{"formula": "Ti2HfCN2", "sg": "Imm2", "xc": "PBE", "remark": "doubtful: it includes the strain energy of another functional's geometry", "formation energy from the elements [eV per atom]": -1.47}
{"formula": "rock-salt potassium chloride(001) surface", "sg": "Fm-3m", "case": "12.5 Å thick film", "xc": "LDA", "E_vac − E_VBM [eV]": 6.44, "experimental value": "KCl (Fm-3m): ionisation energy = 8.72 eV (photoelectric threshold)"}
{"formula": "cesium aluminate", "sg": "Fd-3m", "xc": "PBE", "calculated widest gap in the density of states around E_F [eV]": 4.768, "calculated HOMO-LUMO gap [eV]": 4.768}
{"formula": "rock-salt HfN", "sg": "Fm-3m", "case": "(001) surface, 6.8 Å film", "xc": "PBE", "density of states within about 0.2 eV of the Fermi energy [states/eV per atom]": 0.350}
{"formula": "BaCaRu2O6", "sg": "Fm-3m", "xc": "MACE-MPA-0 (machine-learned potential)", "Debye temperature derived from elastic moduli [K]": 432.5}
{"formula": "Bi4SbAs3", "sg": "R3m", "xc": "PBEsol", "density of states within about 0.4 eV of the Fermi energy [states/eV per atom]": 0.162, "mixing energy relative to BiSb and BiAs in the R3m structure [meV atom⁻¹]": 22.21}
{"formula": "tantalum digermanide(0001) surface", "sg": "P6_222", "case": "9.0 Å thick film", "xc": "PBEsol", "mean nearest-neighbor separation [angstrom]": 2.602, "film thickness t from the outermost nuclear positions [angstrom]": 7.102, "separation of the closest pair of atoms [angstrom]": 2.553}
{"formula": "rock-salt magnesium sulfide(001) surface", "sg": "Fm-3m", "case": "7.8 Å thick film", "xc": "PBE", "electron affinity (EA) [eV]": 2.76}
{"formula": "PbSiGe2", "sg": "Pmn2_1", "xc": "r2SCAN+SOC", "density of states within about 0.2 eV of the Fermi energy [states/eV per atom]": 0.090}
{"formula": "MgZnO2(010) surface", "sg": "Cm", "case": "6.5 Å thick film", "xc": "LDA", "electron affinity (EA) [eV]": 3.94}
{"formula": "WGeSi", "sg": "I4mm", "case": "Sb_{Ge} center, 11.1% Sb doping", "xc": "revTPSS", "density of states within about 0.4 eV of the Fermi energy [states/eV per atom]": 0.199}
{"formula": "wurtzite aluminum nitride", "sg": "P6_3mc", "case": "V_{N}× center, supercell size: 48 atoms", "xc": "r2SCAN+D4", "total spin magnetic moment of the cell [μB]": 1, "maximum atom-resolved spin moment [μB]": 0.049}